First-principles data

Q: What does HSE06 hybrid DFT give for a (010)-oriented Ag$_2$TeS$_2$Se surface (space group #36) (12.6 Å thick film)?
A: The calculated band gap is 2.1 eV.

Task: estimate the DFT-LDA result for neutral V$_\text{Zn}$ in ZnMgO$_2$ (space group #156) (36-atom cell, μ$_i$ = μ$_i$(pure element)) (remark: doubtful: it includes the strain energy of another functional's geometry).
Answer: formation energy 6.1 eV